DFT results

crystal, system, functional, remark, "Hubbard U of the defect level, U_eff, with q = -1 as the middle charge state [eV]"
C vacancy (V_C) near the SiO₂/4H-SiC(11̄00) interface, "4H-SiC side of interface 1, depth 2.0 Å, site with 4 Si neighbors", TASK, one site in one model; the same calculation in HSE06 missed its lab check, -0.16